crystal	system	functional	remark	activation barrier with respect to the separately adsorbed reactants [eV]
conversion of surface-bound cyclo[C(CH2CH2)CHCHCHCH] to cyclo[C(CHCH2)CHCHCHCH] by O adatoms, with OH* as co-product, on Mo(110)	-	RPBE//rev-vdW-DF2	-	1.27
the reaction CCH2CH2CHCCH2CHC* + O* → CCH2CH2CCCH2CHC* + OH* on Ir(211)	-	r2SCAN+rVV10//rev-vdW-DF2	the same calculation in rev-vdW-DF2 missed its lab check	1.47
CH3C(CH)C(CH2)(CH3)O* + O* → CH3C(C)C(CH2)(CH3)O* + OH* on Ru(0001)	-	RPBE//rev-vdW-DF2	-	1.34
the reaction acac* + O* → CH3C(O)CHC(CH2)O* + OH* on Cu(111)	acac: acetylacetonate	optB88-vdW//rev-vdW-DF2	the same calculation in rev-vdW-DF2 missed its lab check; a lower minimum lies just before the saddle	0.51
reaction of adsorbed Zn(C2H5) with adsorbed RhCl3 to form adsorbed Zn(C2H5)Cl and RhCl2 on Rh(111)	-	RPBE//rev-vdW-DF2	only an estimate, as no saddle converged; a reactant or product has no intact minimum	0.11
reaction RuF* + H* → Ru* + HF* on Ru/Si-terminated CsCl-type RuSi(110)	-	RPBE//rev-vdW-DF2	the saddle is only one stage's, and another may be higher; DFT didn't follow the whole path; the top lies below the separated reactants or products	0.79
surface reaction Si2H6_ads + Br_ads → SiH3SiH2_ads + HBr_ads on Si-terminated TaSi2(10-12)	-	r2SCAN+rVV10//rev-vdW-DF2	the same calculation in rev-vdW-DF2 missed its lab check; an adsorbate has partly split	1.65
surface reaction RhCl3(ads) + AlI2(ads) → AlClI2(ads) + RhCl2(ads) on Al/Rh-terminated RhAl(110)	-	optB88-vdW//rev-vdW-DF2	the same calculation in rev-vdW-DF2 missed its lab check; a pose with a barely broken bond is lower; close to its periodic image, so may depend on the cell's size	0.25
reaction NiCl* + H* → Ni* + HCl* on Al/Ni-terminated NiAl(110)	-	r2SCAN+rVV10//rev-vdW-DF2	the same calculation in rev-vdW-DF2 missed its lab check; only an estimate, as no saddle converged; the top lies below the separated reactants or products	1.75
the reaction W(CH3)Cl4* + H* → WCl4* + CH4* on W(110)	-	RPBE//rev-vdW-DF2	the path may rise further; only an estimate, as no saddle converged	1.40
the reaction AlCl* + H* → Al* + HCl* on Al-terminated Al3Ti(110)	-	rev-vdW-DF2	this method missed its lab check	1.96
formation of Hacac* and Co(acac)* from Co(acac)2* and H* on Co(0001)	Hacac: acetylacetone (enol), acac: acetylacetonate	optB88-vdW//rev-vdW-DF2	the same calculation in rev-vdW-DF2 missed its lab check; only an estimate, as no saddle converged	1.66
surface reaction Al(C2H5)2(ads) + IrCl(CO)3(ads) → Al(C2H5)2Cl(ads) + Ir(CO)3(ads) on Al/Ir-terminated IrAl(110)	-	r2SCAN+rVV10//rev-vdW-DF2	the same calculation in rev-vdW-DF2 missed its lab check; only an estimate, as no saddle converged	0.31
the reaction CHCHC(CHC)CHC* + O* → CCHC(CHC)CHC* + OH* on Ni(111)	-	RPBE//rev-vdW-DF2	-	1.39
reaction HCl* + O* → OH* + Cl* on Ni/Si-terminated NiSi(111) precovered with 10.4 O per nm²	simulation cell of 1.16 nm² in the surface plane	rev-vdW-DF2	this method missed its lab check on clean surfaces' barriers; the surface itself rearranges; the layer rearranges into a lower form than its reference; the layer has a lower arrangement that the search missed; the layer rearranges into a higher form than its reference, and a lower one may exist; the search may have missed a lower arrangement of the layer; may include a further rebuilding of the surface; the top lies below the separated reactants or products	-0.08
reaction MoH* + H* → Mo* + H2* on Si-terminated tetragonal MoSi2(112)	-	r2SCAN+rVV10//rev-vdW-DF2	the same calculation in rev-vdW-DF2 missed its lab check; probably too high; only an estimate, as no saddle converged	1.13
the reaction Ni(tmeda)Cl2* + Si* → Ni(tmeda)Cl* + SiCl* on Si-terminated NiSi2(111)	tmeda: tetramethylethylenediamine	optB88-vdW//rev-vdW-DF2	the same calculation in rev-vdW-DF2 missed its lab check; further bonds break past the saddle	0.73